DFT results

crystal, symmetry, system, theory, calculated largest eigenvalue gap in the neighborhood of the Fermi level [eV], calculated energy separation between the highest filled and lowest empty states [eV]
SnBiSbTe4, -, sheet, HSEsol, 0.997, 0.997
magnesium zinc telluride (MgZnTe2), P-4m2, -, PBE, 1.478, 1.478